Computed values

* CdGa$_4$Sb$_4$Te (R3m, No. 160): DFT-LDA (remark: doubtful: it includes the strain energy of another functional's geometry) formation enthalpy -0.14 eV per atom
* RbSiH$_2$ (C2, No. 5), biaxially strained by +2% in the (100) plane: HSE calculated minimum direct band gap 3.013 eV
* SrMg$_2$Ti$_2$O$_7$ (Imm2, No. 44), -1% strain applied along the [100] axis: GGA-PBEsol (remark: without LO-TO splitting) highest phonon wavenumber at q = 0 (without LO–TO splitting) 771 cm⁻¹
* BeHgZnTe$_3$ (Imm2, No. 44): r²SCAN (remark: without LO-TO splitting) highest phonon wavenumber at q = 0 (without LO–TO splitting) 439 cm⁻¹
* Sn$_2$Ge$_2$S$_3$Se (Cm, No. 8), biaxially strained by -1% in the (001) plane: PET-OMat-S (machine-learned potential) (remark: without LO-TO splitting) highest phonon wavenumber at q = 0 (without LO–TO splitting) 233 cm⁻¹
* Cu$_2$InSb$_2$ (P-3m1, No. 164): HSE calculated electronic band gap 0.00 eV
* GaSbSSe$_3$ (P1, No. 1): HSE calculated minimum direct band gap 2.311 eV
* PtF$_3$ (R-3c, No. 167): r²SCAN lowest ω$_{opt}$(Γ) (< 0 if imaginary) 107.4 cm⁻¹
* AgTl$_4$AlSe$_8$ (P-42m, No. 111): r²SCAN mean atomic volume 29.6 Å³/atom
* CuGeF$_6$ (P-1, No. 2), biaxially strained by -1.5% in the (001) plane: r²SCAN+rVV10 calculated electronic band gap 1.11 eV
* BaTa$_2$O$_6$ (P-31m, No. 162), biaxially strained by -0.8% in the (0001) plane: PET-OMat-S (machine-learned potential) mean atomic volume 16.0 Å³/atom
* Mg$_3$ZnO$_4$ (Pm-3m, No. 221), 15 GPa: r²SCAN unit-cell parameter a 4.117 angstrom, mass density 4.814 g/cm3, mean nearest-neighbor separation 2.059 angstrom, minimum first-shell distance around Mg 2.059 angstrom, largest Mg–ligand distance in the first coordination shell 2.059 angstrom, volume strain ε$_V$ -7.037 %